First-principles data

With r2SCAN, we obtain for orthorhombic Zr3Pd2Zn4 intermetallic (No. 66) an interband ε2 (3 eV) of 11 and an interband ε2 (5 eV) of 8.5.
With r2SCAN, we obtain for tetragonal calcium magnesium rhodium silicide (Ca2MgRh5Si2) (No. 127) an interband ε2 (3 eV) of 7.7 and an interband ε2 (5 eV) of 6.8.